Crystal, Case, Functional, Remark, Result, expt.
Si/Si0.75Ge0.25 heterojunction grown on Si(110), -, HSE06 + spin-orbit coupling, -, electron barrier from the first layer into the second 0.060 eV; hole barrier from the first layer into the second -0.276 eV; calculated first layer's gap 1.123 eV; calculated second layer's gap 0.907 eV, "the interface of Si with Si0.75Ge0.25: conduction band offset = 20 meV (Si0.75Ge0.25's edge is the higher, film, SiGe compressively strained on unstrained Si, type II, heavily doped, uncertainty at least 60 meV, X-ray photoelectron spectroscopy); the interface of Si0.75Ge0.25 with Si: valence band offset = 0.13 eV (Si0.75Ge0.25's edge is the higher)"
P-4m2 InGaP2(100) [zincblende (110)] on Fm-3m RbH(100), -, r2SCAN+rVV10 with HSE06 band edges, -, valence offset (film less substrate) 1.35 eV; conduction offset (film less substrate) -0.77 eV, -
crystalline Nb3TaC4 on amorphous HfSiO4 with 7 O/nm² between them, -, DFT-r2SCAN, a learned potential made the glass, work function of the parted electrode 5.111 eV, -
R3m InSe(0001) on R-3m Bi2Se3(0001), -, r2SCAN+rVV10 with HSE06 band edges, -, valence offset (film less substrate) 0.13 eV, -
In0.6875Ga0.3125P/In0.875Ga0.125As0.75P0.25 on InP(001), -, HSE06 + spin-orbit coupling, -, electron barrier from the first layer into the second -0.420 eV; hole barrier from the first layer into the second -0.301 eV; calculated first layer's gap 1.329 eV; calculated second layer's gap 0.609 eV, -
Se in place of Ge at the interface of NiGe(010) on Ge(001), 1.55×10¹⁴ per cm², DFT-HSE06, the reference site may not be converged; an idealized interface; the same calculation in r2SCAN failed its lab check, segregation energy (from the interior of Ge) -1.61 eV; segregation energy (from the interior of NiGe) -0.74 eV; partition energy (inside NiGe less inside Ge) -0.88 eV, -
"tetragonal CdSnP2(100) on a tetragonal AlGaAs2(001) [zincblende (100)] substrate, coincidence cell 4", -, r2SCAN+rVV10, not checked against measurements, valence offset (film less substrate) -0.11 eV; conduction offset (film less substrate) -0.65 eV, -
TiN/α-Ga2O3(11-20) contact, -, r2SCAN with HSE06 band edges, this method failed its lab check, electron barrier 0.40 eV; hole barrier 4.23 eV, "TiN on Ga2O3 (β): Schottky barrier for electrons = 0.98 eV (single crystal, (-201) face, Richardson plot)"
P6/mmm VB2(10-12) on P63/mmc AgAlO2(10-10), -, r2SCAN+rVV10, -, shortest distance across 1.85 Å; interface dipole -0.56 eV, -
cubic BaSnO3(110) deposited on orthorhombic Sb2Se3(100), -, r2SCAN+rVV10, -, work of separation 0.68 J/m²; shortest distance across 2.20 Å; interface dipole -0.01 eV, -
WIr3/3C-SiC(001) contact, -, DFT-r2SCAN, -, interface energy 1.65 J/m², -
ScCu2Ga/6H-SiC(0001) contact, -, r2SCAN with HSE06 band edges, this method failed its lab check, electron barrier 1.08 eV; hole barrier 1.83 eV, -
IrSi/InAlP2(001) contact, -, r2SCAN with HSE06 band edges, this method failed a lab check: a barrier's change between two contacts on one III–V crystal; this method failed a lab check: a barrier's change between two nitrides or other such compounds on Si or Ge, electron barrier 1.19 eV; hole barrier 1.04 eV, -
ZrGe/GaAs(001) contact, -, r2SCAN with HSE06 band edges, this method failed its lab check, electron barrier 0.74 eV; hole barrier 0.49 eV, -
Cu/AlGaAs2(110) contact, -, DFT-r2SCAN, -, interface energy 1.08 J/m², -
orthorhombic Sr3Sn2O7(100) on an antiferroelectric PbZrO3(001) substrate, -, r2SCAN+rVV10 with HSE06 band edges, -, valence offset (film less substrate) -0.82 eV; conduction offset (film less substrate) -0.22 eV, -
"C_(Ge,Si) at the PtSi(110)/Si0.5Ge0.5(111) interface", 1.25×10¹⁴ per cm², DFT-r2SCAN, another sort of site lies lower; an idealized interface; this method failed its lab check, segregation energy (from the interior of Si0.5Ge0.5) -1.43 eV; segregation energy (from the interior of PtSi) -3.83 eV; partition energy (inside PtSi less inside Si0.5Ge0.5) 2.40 eV, -
tetragonal TiAl(110) deposited on hexagonal Ti(10-11), -, r2SCAN+rVV10, -, work of separation 3.87 J/m²; shortest distance across 2.68 Å; contact potential 0.19 eV, -
P2/c InNbO4(110) on Cmc21 Rb2S3(100), -, r2SCAN+rVV10 with HSE06 band edges, -, valence offset (film less substrate) -3.28 eV; conduction offset (film less substrate) -0.80 eV, -
CsCl-type TbMg(111) deposited on trigonal La2O3(0001), -, r2SCAN+rVV10, -, shortest distance across 2.06 Å; interface dipole 0.42 eV, -
S in place of Si at the interface of C54-TiSi2(311) on Si(111), 1.3×10¹⁴ per cm², DFT-HSE06, a lone dopant may differ; an idealized interface; the same calculation in r2SCAN failed its lab check, electron barrier 0.39 eV; hole barrier 0.76 eV, -
interface between Pd(111) and Li2CO3(001) (zabuyelite structure), -, r2SCAN+rVV10, -, spacing 2.60 Å, -
amorphous Ta0.8Mg0.2O1.6N0.4 on GaN, -, r2SCAN with hybrid band edges, a learned potential made the glass; this method failed a lab check: barrier for electrons, electron barrier 0.873 eV, -
hexagonal K3Bi(10-11) deposited on rock-salt NiO(100), -, r2SCAN+rVV10, -, work of separation 0.55 J/m²; shortest distance across 2.66 Å; interface dipole -1.76 eV, -